Computed values

Crystal	Symmetry	System	Functional	Remark	Result	expt.
monoclinic ordered Ga0.125Al0.875N	#8	point defect Na_Al, ordered alloy, Wyckoff position 2a, coordinated by 4 N at an average distance of 1.90 Å	r²SCAN with HSE06 band edges + a polaron self-interaction correction	a lower state may be missing; the host's gap may be too narrow	(-1/-2) defect level above the top of the valence band 2.25 eV; (-1/-2) defect level below the bottom of the conduction band 2.98 eV	-
α-Al2O3	#167	point defect B_Al	HSE06	a charge may not be stable; the carriers may be the host's own; the host's gap may be too narrow	(+3/+2) defect level above the top of the valence band 0.22 eV; (+3/+2) defect level below the bottom of the conduction band 7.89 eV; (+2/+1) defect level above the top of the valence band 0.33 eV; (+2/+1) defect level below the bottom of the conduction band 7.78 eV	-
monoclinic HfO2	P21/c	Os on Hf's site, in its lowest form at each charge	r2SCAN	not checked against measurements	acceptor ionization energy (0/-1) 2.86 eV; pressure coefficient of the (0/-1) charge transition level with respect to the valence band edge 15 meV/GPa; d[EC − ε(0/-1)]/dP -10 meV/GPa	-
InGaZnO4	P2/m	Cr on Ga's site, with its cations ordered, in its lowest form at each charge	HSE06	not checked against measurements	(+2/+1) defect level above the top of the valence band 0.44 eV; pressure coefficient of the (+2/+1) charge transition level with respect to the valence band edge -25 meV/GPa; d[EC − ε(+2/+1)]/dP 48 meV/GPa	-
Pb2ZrTiO6	R3m	Cu on Ti's site	r²SCAN with HSE06 band edges	less sure for a partly filled d or f shell; the host's gap is unsure; this method missed its lab check	(-1/-2) defect level above the top of the valence band 1.48 eV; (-1/-2) defect level below the bottom of the conduction band 2.40 eV; (-2/-3) defect level above the top of the valence band 2.55 eV; (-2/-3) defect level below the bottom of the conduction band 1.33 eV	-
Au on Se's site in free-standing monolayer InSe	-	-	rev-vdW-DF2	the same atoms are lower as another defect; such values missed their lab check	(+1/0) defect level above the top of the valence band 1.05 eV; donor ionization energy (+1/0) 0.41 eV; defect level ε(+1/0) with respect to the vacuum level -5.11 eV	-
MgO	-	point defect Fe_Mg, most stable configuration of each charge state	DD-r²SCAN	not checked against measurements	(+1/0) defect level above the top of the valence band 4.20 eV; pressure coefficient of the (+1/0) charge transition level with respect to the valence band edge 10 meV/GPa; d[EC − ε(+1/0)]/dP 55 meV/GPa	-
beta-Si3N4	-	point defect Os_Si, most stable configuration of each charge state	DD-r²SCAN	not checked against measurements	acceptor ionization energy (0/-1) 3.96 eV; pressure coefficient of the (0/-1) charge transition level with respect to the valence band edge 6 meV/GPa; d[EC − ε(0/-1)]/dP 8 meV/GPa	-
rutile SnO2	P42/mnm	interstitial Ti	HSE06	a lower state may be missing; less sure for a partly filled d or f shell; the host's gap may be too narrow; this method missed its lab check	(+4/+3) defect level above the top of the valence band 1.93 eV; (+4/+3) defect level below the bottom of the conduction band 0.93 eV	-
low quartz (SiO2)	-	point defect Hf_Si	r²SCAN with HSE06 band edges	spin-orbit coupling matters here, and is left out; less sure for a partly filled d or f shell; the carriers may be the host's own; the host's gap may be too narrow	(0/-2) defect level above the top of the valence band 7.15 eV; (0/-2) defect level below the bottom of the conduction band 0.64 eV	-
Ge	-	point defect Ag_i	HSE06 + a hydrogenic model with r²SCAN's band mass	an unsure finite-size correction; a lower state may be missing; spin-orbit coupling matters here, and is left out; too shallow, from the light mass at Γ; less sure for a partly filled d or f shell; this method missed its lab check	(+1/0) defect level above the top of the valence band 0.76 eV; donor ionization energy (+1/0) 0.00 eV	-
h-BN	P63/mmc	S on N's site	G₀W₀@r²SCAN + r²SCAN+rVV10 relaxation energies	the host's gap may be too narrow; not converged with the cell's size; not checked against measurements	(+1/0) defect level above the top of the valence band 4.36 eV; acceptor ionization energy (0/-1) 4.75 eV	BN (cubic, F-43m): defect level below the conduction band = 0.32 eV (single crystal, for S, donor, activation energy)
Cl on Se's site in free-standing monolayer 2H-WSe2	-	-	r²SCAN+rVV10	such values missed their lab check	(+1/0) defect level above the top of the valence band 1.16 eV; donor ionization energy (+1/0) 0.54 eV; defect level ε(+1/0) with respect to the vacuum level -4.18 eV; acceptor ionization energy (0/-1) 1.76 eV; (0/-1) defect level below the bottom of the conduction band -0.06 eV; defect level ε(0/-1) with respect to the vacuum level -3.58 eV	-
tetragonal ordered Ge0.25Si0.75	#115	point defect Pd_Ge, chemically ordered alloy	r²SCAN with HSE06 band edges	less sure for a partly filled d or f shell; a charge may not be stable; this method missed its lab check	acceptor ionization energy (0/-1) 0.88 eV; (0/-1) defect level below the bottom of the conduction band 0.05 eV	-
vanadium on W's site beside C on S's site in free-standing monolayer 2H-WS2	-	-	r²SCAN+rVV10	such values missed their lab check	(+1/0) defect level above the top of the valence band -0.17 eV; donor ionization energy (+1/0) 2.15 eV; defect level ε(+1/0) with respect to the vacuum level -6.12 eV; acceptor ionization energy (0/-1) 0.79 eV; (0/-1) defect level below the bottom of the conduction band 1.18 eV; defect level ε(0/-1) with respect to the vacuum level -5.16 eV	-
AlN	-	point defect Pb_Al	G₀W₀@r²SCAN + r²SCAN relaxation energies	spin-orbit coupling matters here, and is left out; the host's gap may be too narrow; not converged with the cell's size; not checked against measurements	(+1/0) defect level above the top of the valence band 3.73 eV; acceptor ionization energy (0/-1) 3.93 eV	-